Simulation summary

We ran the study of a defect (r2SCAN, against HSE06's band edges) on interstitial zinc in stannite SnHgCu2Se4 (I-42m) and found that its formation energy of the defect with the Fermi level at mid-gap, under growth conditions that favour it is 1.39 eV and its midgap interstitial formation energy E_form relative to the elemental phase is 0.22 eV.
We ran the study of a defect (r2SCAN+rVV10, against HSE06's band edges, with one trapped carrier's self-interaction removed) on an arsenic-for-selenium substitution in SmRbSe2 (R-3m) and found that its formation energy of the defect with the Fermi level at mid-gap, under growth conditions that favour it is 1.00 eV.
We ran the study of a defect (r2SCAN, against HSE06's band edges, with one trapped carrier's self-interaction removed) on an aluminum-for-silicon substitution in SiN2 (Pa-3) and found that its formation energy of the defect with the Fermi level at mid-gap, under growth conditions that favour it is -1.05 eV.
When interstitial selenium in Ga3InO6 (P-1) is calculated with the study of a defect (r2SCAN, against HSE06's band edges), the formation energy of the defect with the Fermi level at mid-gap, under growth conditions that favour it is 3.96 eV and the midgap interstitial formation energy E_form relative to the elemental phase is 3.96 eV.
We ran the study of a defect (r2SCAN+rVV10, against HSE06's band edges) on an indium-for-tin substitution in SnCd2SiAs4 (I-4) and found that its formation energy of the defect with the Fermi level at mid-gap, under growth conditions that favour it is 0.28 eV and its mid-gap defect formation energy minimised over sites and allowed chemical potentials is 0.28 eV.
When a vanadium-for-aluminum substitution in Al2GaP3 (Cc) is calculated with the study of a defect (r2SCAN, against HSE06's band edges), the formation energy of the defect with the Fermi level at mid-gap, under growth conditions that favour it is 1.55 eV and the mid-gap defect formation energy minimised over sites and allowed chemical potentials is 1.55 eV.
We ran the study of a defect (r2SCAN, against HSE06's band edges) on interstitial tellurium in FeGeSi30 (P1) and found that its formation energy of the defect with the Fermi level at mid-gap, under growth conditions that favour it is 0.69 eV and its midgap interstitial formation energy E_form relative to the elemental phase is 0.47 eV.
When Ge on Te's site in GeAs4Te7 (P-3m1) is calculated with the study of a defect (r2SCAN+rVV10, against HSE06's band edges), the formation energy of the defect with the Fermi level at mid-gap, under growth conditions that favour it is 0.59 eV.
When Au on Zn's site in Mg2ZnS3 (Cc) is calculated with the study of a defect (r2SCAN, against HSE06's band edges), the formation energy of the defect with the Fermi level at mid-gap, under growth conditions that favour it is 1.05 eV.
When interstitial H in CuGe12Si16P3 (P1) is calculated with the study of a defect (r2SCAN, against HSE06's band edges), the formation energy of the defect with the Fermi level at mid-gap, under growth conditions that favour it is 1.12 eV.
When interstitial magnesium in Ag2ClO4SCN (C2/c) is calculated with the study of a defect (r2SCAN, against HSE06's band edges), the formation energy of the defect with the Fermi level at mid-gap, under growth conditions that favour it is 4.54 eV and the midgap interstitial formation energy E_form relative to the elemental phase is -1.93 eV.
We ran the study of a defect (r2SCAN+rVV10, against HSE06's band edges) on an arsenic-for-sulfur substitution in CdI2-type SiS2 and found that its formation energy of the defect with the Fermi level at mid-gap, under growth conditions that favour it is 1.70 eV.
When interstitial nickel in AlGa2InO6 (C2/c) is calculated with the study of a defect (r2SCAN, against HSE06's band edges), the formation energy of the defect with the Fermi level at mid-gap, under growth conditions that favour it is 1.36 eV and the midgap interstitial formation energy E_form relative to the elemental phase is 1.36 eV.
When Al on Si's site in pyrochlore Sc2Si2O7 (Fd-3m) is calculated with the study of a defect (r2SCAN, against HSE06's band edges, with one trapped carrier's self-interaction removed), the formation energy of the defect with the Fermi level at mid-gap, under growth conditions that favour it is -0.42 eV.
We ran the study of a defect (r2SCAN+rVV10, against HSE06's band edges, with one trapped carrier's self-interaction removed) on a nitrogen-for-tellurium substitution in Mg2TeSe (R3m) and found that its formation energy of the defect with the Fermi level at mid-gap, under growth conditions that favour it is 1.11 eV.
When a chromium-for-scandium substitution in Sc2O3 (R-3c) is calculated with the study of a defect (r2SCAN, against HSE06's band edges), the formation energy of the defect with the Fermi level at mid-gap, under growth conditions that favour it is 0.58 eV.